DFT results

Within rev-vdW-DF2//r2SCAN+rVV10, the etch step (*O)2SiF2 + F(g) → (*O)SiF3 + *O• (F• breaking the Si-O back bond, from the Si side; once the site has reacted with 1 HF) on α-cristobalite SiO$_2$(101) slab with a surface concentration of 4.9 F atoms per nm² (in-plane supercell area: 1.63 nm2) (remark: not checked against measurements) is found to have an adsorption energy before reaction (negative if bound) of -0.21 eV, a reaction energy referenced to the separated reactants of -0.99 eV and a ΔE (separated reactants → product, best site) of -1.22 eV.

Within rev-vdW-DF2//r2SCAN+rVV10, the reaction AsH2C(CH3)3(g) → AsHC(CH3)3* + H* (dissociative adsorption) at two neighbouring rebonded atoms at a step's foot (bare Si and bare Si) on otherwise H-terminated Si(001)-(2×1) with rebonded SB steps (4.73 nm² simulation cell) (remark: not checked against measurements) is found to have an adsorption energy before reaction (negative if bound) of -1.34 eV and an energy of reaction, from isolated reactants to product of -2.90 eV.

Within rev-vdW-DF2//r2SCAN+rVV10, the etch step (*Si)2SiF2 + HF(g) → (*Si)SiF3 + *SiH (HF breaking the Si-Si back bond; once the site has reacted with 1 HF) on Si0.5Ge0.5(100)-(2×1), with one H on each dimer atom (at the Si that starts bonded to F at 1.60, F at 1.61, Si at 2.34 and Si at 2.35 Å, whose 2.35 Å bond breaks, 1.22 nm² cell) (remark: not checked against measurements; one random arrangement of the alloy) is found to have a reactant adsorption energy (negative if bound) of -0.27 eV and a ΔE$_{rxn}$ from isolated reactants to product of -1.10 eV.

The reaction H(g) + F* → HF(g) (abstraction by a radical) at a surface C atom at a step's edge on otherwise H-passivated 4H-SiC(0001) surface with bilayer-high steps (H on an adjacent C, 2.62 nm² surface cell) was studied in r2SCAN+rVV10 (remark: not checked against measurements), where its adsorption energy before reaction (negative if bound) equals -0.07 eV, its E$_{rxn}$ (separated products vs. separated reactants) equals -1.85 eV, its energy of reaction from isolated reactants to adsorbed products, before any product desorbs equals -2.06 eV and its ΔE$_{des}$ of the gaseous product equals 0.21 eV.

The etch step ClF3(g) → ClF (on 1 O) + 2 F (each on 1 Hf) (ClF3 breaking its Cl-F bond) on clean m-HfO$_2$($\bar{1}$11) (in-plane supercell area: 1.31 nm2) was studied in ωB97M-V//r2SCAN+rVV10 (remark: not checked against measurements), where its adsorption energy before reaction (negative if bound) equals -0.88 eV and its reaction energy referenced to the separated reactants equals -4.00 eV.